Simulation summary

When cyclo-CH₂CH₂CH₂CH₂CH₂CH₂CHCH adsorbed on Pt(111) is calculated with rev-vdW-DF2, the shortest adsorbate-to-substrate C–Pt bond distance is 2.12 Å and the longest intra-adsorbate C-C bond length is 1.55 Å.